Calculated properties

Crystal & Space group & System & Functional & Remark & Result & measured \\
\hline
MgYSn$_{2}$ & P4/mmm, no. 123 & - & rMS-RPBEl & - & energy of formation -0.6 eV/atom & - \\
Cd$_{3}$Mg$_{3}$S$_{4}$Te$_{2}$ & P3m1, no. 156 & - & TASK & - & computed band gap 2.0 eV & - \\
Sr$_{2}$ZnPbS$_{4}$ & P2/m, no. 10 & - & DFT (r2SCAN) & - & energy of formation -1.5 eV/atom & - \\
TiNiSb & P4/nmm, no. 129 & - & MS0 & - & energy of formation -0.5 eV/atom & - \\
BaSrCuZn & R3m, no. 160 & on the lattice of BaSrPtZn & hybrid DFT (HSE06) & - & density of states within about 0.2 eV of the Fermi level 0.681 states/eV per atom & - \\
Cd2Mg2HgZnS6 & Cm & - & hybrid DFT (HSE06) & - & computed band gap 2.5 eV & - \\
BaCa$_{2}$SrNb$_{2}$O$_{9}$ & P$\bar{3}$m1, no. 164 & - & EV93 & - & mean electron mass 0.98 m_e & - \\
K2PdClBr3 & Amm2 & - & DFT (PBEsol) & without LO-TO splitting & top optical phonon 308 cm-1 & - \\
SnGeSi & P3m1, no. 156 & +2% biaxial strain in the (0001) plane, other dimensions held & DFT (PBEsol) & without LO-TO splitting & top optical phonon 433 cm-1 & - \\
MoRhNi & P6$_{3}$/mmc, no. 194 & on the lattice of TaRhNi & TASK & - & net moment 0.4 μB/atom & - \\
zinc blende cobalt mononitride & - & - & BEEF-vdW & without LO-TO splitting & top optical phonon 584 cm-1 & - \\
LiY$_{2}$O$_{3}$H & Immm, no. 71 & - & RPA@r2SCAN & doubtful: it includes the strain energy of another functional's geometry & energy of formation -2.9 eV/atom & - \\
SrMgZn$_{5}$ & I$\bar{4}$m2, no. 119 & - & DFT (PBEsol) & - & volume 18 Å³/atom & - \\
In$_{6}$P$_{3}$AsSb$_{2}$ & P3m1, no. 156 & -1.5% uniaxial strain along [1-100], other dimensions held & SG4 & - & lowest optical phonon at the zone centre (negative if imaginary) 20.09 cm⁻¹ & - \\
BaAuCu & P$\bar{6}$m2, no. 187 & - & LDA (VWN) & - & density of states within about 0.2 eV of the Fermi level 0.394 states/eV per atom; mean Fermi velocity 5.669 10⁵ m/s & - \\
CdSbO$_{2}$I & P2$_{1}$/m, no. 11 & - & r2SCAN0 & - & computed band gap 3.3 eV & - \\
W$_{2}$SSe$_{3}$ & P$\bar{1}$, no. 2 & - & HSEsol & - & computed band gap 0.0 eV & - \\
TaTiMo10 & P-1 & - & DFT (r2SCAN) & - & density of states within about 0.4 eV of the Fermi level 0.511 states/eV per atom & - \\
PdNiGeSi & Pmn2$_{1}$, no. 31 & - & DFT (PBEsol) & - & phonon-limited resistivity at 300 K 14 μΩ cm & - \\
NiPtAl$_{2}$ & P4/mmm, no. 123 & -1.6% uniaxial strain along [001] & r2SCAN+rVV10 & - & volume 13 Å³/atom & - \\
In$_{2}$Al$_{5}$N$_{4}$As$_{3}$ & Cm, no. 8 & on the lattice of In2Ga5N4As3 & optB86b-vdW & - & computed band gap 0.0 eV & - \\
Ta$_{2}$AgAl & I4/mmm, no. 139 & - & DFT-LDA & - & lowest optical phonon at the zone centre (negative if imaginary) 119.4 cm⁻¹ & - \\
Sn$_{2}$Se$_{5}$ & C2/m, no. 12 & - & DFT (PBEsol) & - & lowest optical phonon at the zone centre (negative if imaginary) 28.25 cm⁻¹ & - \\
GeS$_{2}$ (germanium disulphide) & Fdd2, no. 43 & +3% shear strain between [001] and [010] & DFT (PBEsol) & - & lowest optical phonon at the zone centre (negative if imaginary) 28.70 cm⁻¹; mean electronic relative permittivity 4.751; long-wavelength refractive index (mean over directions) 2.180 & unstrained GeS2 (orthorhombic, Fdd2): refractive index 2.3 (single crystal, greatest principal value, yellow light) \\
WC & Cmcm & on the lattice of WB & DFT-LDA & - & density of states within about 0.2 eV of the Fermi level 0.445 states/eV per atom; mean Fermi velocity 6.171 10⁵ m/s & - \\
HfTi2C2 & Immm & - & DFT (r2SCAN) & - & computed band gap 0.0 eV & - \\
NiSi (nickel monosilicide) & Pmmn, no. 59 & - & BEEF-vdW & - & lowest optical phonon at the zone centre (negative if imaginary) 174.9 cm⁻¹ & - \\
BaScGeF & P4/nmm, no. 129 & on the lattice of BaAlGeF & SevenNet-0 (machine-learned potential) & - & lowest optical phonon at the zone centre (negative if imaginary) 73.39 cm⁻¹ & - \\
IrPt & R-3m & on the lattice of IrRh & DFT (PBEsol) & - & density of states within about 0.2 eV of the Fermi level 1.250 states/eV per atom; mean Fermi velocity 5.137 10⁵ m/s & - \\
Ba$_{2}$Ca$_{2}$As$_{2}$O & I4/mmm, no. 139 & - & DFT (r2SCAN) & doubtful & lattice thermal conductivity along the c axis at 300 K 1.860 W/(m K) & - \\
Ba$_{2}$OTe & P4/nmm, no. 129 & - & DFT (r2SCAN) & - & lowest optical phonon at the zone centre (negative if imaginary) 36.55 cm⁻¹; mean lattice thermal conductivity at 300 K 2.691 W/(m K); lattice thermal conductivity across the c axis at 300 K 3.276 W/(m K); lattice thermal conductivity along the c axis at 300 K 1.521 W/(m K); mean lattice thermal conductivity at 300 K with a single isotope of each element 2.717 W/(m K) & - \\
KRbO$_{2}$ & Imm2, no. 44 & - & MS-PBEl & - & volume 22 Å³/atom & - \\